Calculated properties

Within r²SCAN, BiInO3 (space group Pna21) is found to have a net magnetic moment μ of 0.00 Bohr magnetons per atom.
Within r²SCAN, LaTlZn (space group P63/mmc, #194) is found to have a net magnetic moment μ of 0.00 Bohr magnetons per atom.
Within r²SCAN, CTh2 (space group R-3m, #166) is found to have a net magnetic moment μ of 0.06 Bohr magnetons per atom.
Within r2SCAN+rVV10, Dy5Sb2 (space group Cmcm, #63) (remark: 4f moments left out) is found to have a net magnetic moment μ of 0.00 Bohr magnetons per atom.
Within r²SCAN, BS4Y5 (space group I4/m, #87) is found to have a net magnetic moment μ of 0.00 Bohr magnetons per atom.
Within r²SCAN, aluminum monosulfide (AlS) (space group R3m, #160) is found to have a net magnetic moment μ of 0.00 Bohr magnetons per atom.
ordered Sn0.25Ge0.5Si0.25 (space group I-42d, #122) was studied in HSE, where its net magnetic moment μ equals 0.00 Bohr magnetons per atom.
Within r²SCAN, HfNb2O7 (space group Pa-3, #205) is found to have a net magnetic moment μ of 0.00 Bohr magnetons per atom.
Within r²SCAN, Ca2Pd3Sb4 (space group I4/mmm, #139) is found to have a net magnetic moment μ of 0.00 Bohr magnetons per atom.
Within r2SCAN+rVV10, BiCsPb3 (space group I4mm, #107) is found to have a net magnetic moment μ of 0.00 Bohr magnetons per atom.
Sc2TiPt3 (space group P4/mmm) was studied in r²SCAN, where its net magnetic moment μ equals 0.00 Bohr magnetons per atom.
AgCdF3 (space group R3c, #161) was studied in r2SCAN+rVV10, where its net magnetic moment μ equals 0.00 Bohr magnetons per atom.
Within r²SCAN, CuIr (space group R-3m, #166) (remark: the magnetic order is undecided) is found to have a net magnetic moment μ of 0.15 Bohr magnetons per atom.
BaSrHfZrO6 (space group F-43m) was studied in r2SCAN+rVV10, where its net magnetic moment μ equals 0.00 Bohr magnetons per atom.
Within r²SCAN, LaNi2Si2 (space group I4/mmm) is found to have a net magnetic moment μ of 0.00 Bohr magnetons per atom.
Within GGA-PBEsol, CCdTi2 MAX phase is found to have a net magnetic moment μ of 0.00 Bohr magnetons per atom.